compound, symmetry, system, method, remark, result
CuAg4Sn, C2/m, -, GGA-PBEsol, -, ΘD (elastic) 185.4 K
ZrTe2 (zirconium ditelluride), "P63mc, no. 186", at the lattice parameters of TiTe2, rVV10+SOC, -, D(E) averaged from about 0.2 eV below to about 0.2 eV above EF 0.406 states/eV per atom
SrPdF6, "R-3, no. 148", -, GGA-PBEsol, -, C33 35.49 GPa; C44 20.85 GPa; Poisson's ratio νH in the Hill approximation 0.163; longitudinal sound velocity vl (polycrystalline) 2.447 km/s; transverse sound velocity vt of the polycrystalline aggregate 1.553 km/s; ΘD (elastic) 202.8 K
HfZrAg2, "P4mm, no. 99", -, LAK, -, D(E) averaged from about 0.2 eV below to about 0.2 eV above EF 0.558 states/eV per atom; mean Fermi velocity ⟨vF⟩ 4.395 10⁵ m/s
SrAg2GaAl, "Imm2, no. 44", -, GGA-PBEsol, -, lowest ω_opt(Γ) (< 0 if imaginary) 47.12 cm-1
Hg4Cu4As3P, "I4mm, no. 107", -, GGA-PBEsol, -, D(E) averaged from about 0.4 eV below to about 0.4 eV above EF 0.335 states/eV per atom
Zr2NbAu, "P4/mmm, no. 123", -, r2SCAN-L, -, D(E) averaged from about 0.2 eV below to about 0.2 eV above EF 1.017 states/eV per atom; mean Fermi velocity ⟨vF⟩ 3.672 10⁵ m/s
Ba2CoGa, "R3m, no. 160", -, GGA-PBEsol, -, C33 20.39 GPa; C44 2.37 GPa; Poisson's ratio νH in the Hill approximation 0.409; longitudinal sound velocity vl (polycrystalline) 2.092 km/s; transverse sound velocity vt of the polycrystalline aggregate 0.822 km/s; ΘD (elastic) 86.34 K
Sc6Ga2O, "Fm-3m, no. 225", at the lattice parameters of Sc6Al2O, HSEsol, -, calculated energy gap 0.0 eV
NiIn2, "I4/mcm, no. 140", -, GGA-PBEsol, without LO-TO splitting, highest-frequency Γ mode without LO–TO splitting 207 cm-1
SbTe3Se2, "Pm, no. 6", -, r²SCAN, doubtful: the cell and its end members may not have kept one structure, "energy of mixing ΔE_mix (reference states: SbTe5 and SbSe5, both in space group P2/m) -36.06 meV atom⁻¹"
Rb2ThCl4IBr, "Cm, no. 8", -, r²SCAN, -, lowest ω_opt(Γ) (< 0 if imaginary) 21.88 cm-1